First-principles data

We ran r2SCAN on tetragonal Al₂LiN₄P in I4̄2m, No. 121 and found that its magnetization M is 0.0 μB/atom.
We ran PBE on B2 ZrRu in Pm-3m and found that its magnetization M is 0.0 μB/atom.
We ran r2SCAN+rVV10 on orthorhombic Ce₂N₃Re(001) surface in Immm, No. 71 and found that its electron work function is 2.3 eV.
When Rb2PtH6 in P-3m1 is calculated with HSE06, the computed bandgap energy is 4.7 eV.
We ran HSE (25% exact exchange in Si, 33% in Ge) defect energies with mass action on Si, doped with 10^20 cm⁻³ B, grown at 1200 °C and found that its log10 p (cm^-3) is 20.00, its solid solubility as log10(atoms/cm³) is 19.68 and its supersaturation expressed as a chemical potential difference is 0.175 eV.
We ran r2SCAN on the (11-20) surface of HfTi2 in P6/mmm and found that its surface energy per unit area is 2.1 J/m2.
We ran r2SCAN on tetragonal La₂MgSn₂ in P4/mbm, No. 127 and found that its magnetization M is 0.0 μB/atom.
We ran r2SCAN on trigonal BaIrKSr in P3m1, No. 156 and found that its ρ is 3.93 g/cm³, its energy above the lowest-energy combination of other phases is 139 meV atom⁻¹, its energy of cohesion is 3.02 eV/atom and its DOS at the Fermi level is 0.64 per eV per atom.